Simulation summary

1. amorphous InGaZnO_x (In/Ga/Zn molar ratio 1/3/6), O atom (neighbours Ga at 1.95 Å (which has 4 O), Zn at 2.02 Å (5 O), Zn at 2.11 Å (4 O), Zn at 2.24 Å (4 O); 1.94 Å from the defect) at an O vacancy holding one H (charge 0; as H on metal; the missing O was bonded to 1 Ga and 3 Zn; nearest metals Zn at 1.5 Å, Ga at 2.0 Å, Zn at 2.5 Å, Ga at 3.1 Å and Zn at 3.1 Å): r2SCAN (remark: not checked against measurements; a learned potential made the glass; this form is never the stable one in HSE06) one-third of the trace of the ¹⁷O hyperfine tensor -71.0 MHz, principal ¹⁷O hyperfine coupling constant of smallest magnitude -47.0 MHz, intermediate-magnitude principal value of the ¹⁷O hyperfine tensor -48.0 MHz, ¹⁷O HFC tensor principal value of greatest magnitude -119 MHz
2. amorphous Ga-Zn mixed oxide with a molar Ga-to-Zn ratio of 1:1, O atom (neighbours Ga at 1.89 Å (which has 3 O), Ga at 1.90 Å (4 O), Zn at 1.95 Å (4 O); 3.06 Å from the defect) at an O vacancy with one H 3.2 Å away (charge 0; as H on metal; the missing O was bonded to 2 Ga and 1 Zn; the metals nearest to the vacant site are Ga at 1.6 Å, Zn at 1.7 Å, Zn at 2.6 Å, Ga at 3.1 Å and Ga at 3.2 Å): HSE06 on r2SCAN geometries (remark: not checked against measurements; a learned potential made the glass; this form is never the stable one in HSE06) one-third of the trace of the ¹⁷O hyperfine tensor -38.2 MHz, principal ¹⁷O hyperfine coupling constant of smallest magnitude -28.1 MHz, intermediate-magnitude principal value of the ¹⁷O hyperfine tensor -28.2 MHz, ¹⁷O HFC tensor principal value of greatest magnitude -58.1 MHz
3. amorphous InGaZnO4 (cooled at 270 K/ps), O atom (neighbours Ga at 1.82 Å (which has 4 O), In at 2.11 Å (5 O), In at 2.12 Å (4 O); 2.46 Å from the defect) at an O vacancy with one H 3.0 Å away (charge 0; as H on metal; the missing O was bonded to 1 In, 1 Ga and 1 Zn; the metals nearest to the vacant site are Zn at 1.7 Å, In at 2.1 Å, Ga at 2.5 Å, Zn at 3.2 Å and Zn at 3.5 Å): LAK on r2SCAN geometries (remark: not checked against measurements; a learned potential made the glass; this form is never the stable one in HSE06) one-third of the trace of the ¹⁷O hyperfine tensor -39.7 MHz, principal ¹⁷O hyperfine coupling constant of smallest magnitude -29.4 MHz, intermediate-magnitude principal value of the ¹⁷O hyperfine tensor -29.6 MHz, ¹⁷O HFC tensor principal value of greatest magnitude -60.1 MHz
4. amorphous In-Zn mixed oxide with a molar In-to-Zn ratio of 1:2, O atom (neighbours Zn at 2.00 Å (which has 3 O), In at 2.14 Å (5 O), In at 2.22 Å (5 O), Zn at 2.23 Å (5 O), Zn at 2.24 Å (5 O); 2.85 Å from the defect) at an O vacancy with one H 2.7 Å away (charge 0; as H on metal; the missing O was bonded to 1 In and 3 Zn; the metals nearest to the vacant site are Zn at 1.8 Å, Zn at 1.9 Å, Zn at 1.9 Å, In at 2.6 Å and In at 2.9 Å): HSE06 on r2SCAN geometries (remark: not checked against measurements; a learned potential made the glass; it may ionize in a larger cell; this form is never the stable one in HSE06) one-third of the trace of the ¹⁷O hyperfine tensor -39.0 MHz, principal ¹⁷O hyperfine coupling constant of smallest magnitude -30.9 MHz, intermediate-magnitude principal value of the ¹⁷O hyperfine tensor -31.1 MHz, ¹⁷O HFC tensor principal value of greatest magnitude -55.1 MHz
5. amorphous Ga-Zn oxide (Ga:Zn = 2:1), O atom (neighbours Ga at 1.84 Å (which has 4 O), Ga at 1.85 Å (4 O), Ga at 2.14 Å (3 O); 3.83 Å from the defect) at an O vacancy holding one H (charge 0; as H on metal; the missing O was bonded to 2 Ga and 1 Zn; nearest metals Ga at 1.8 Å, Zn at 2.0 Å, Ga at 2.4 Å, Ga at 2.6 Å and Zn at 3.2 Å): LAK on r2SCAN geometries (remark: not checked against measurements; a learned potential made the glass; it may ionize in a larger cell; this form is never the stable one in HSE06) one-third of the trace of the ¹⁷O hyperfine tensor -101 MHz, principal ¹⁷O hyperfine coupling constant of smallest magnitude -93.0 MHz, intermediate-magnitude principal value of the ¹⁷O hyperfine tensor -93.0 MHz, ¹⁷O HFC tensor principal value of greatest magnitude -116 MHz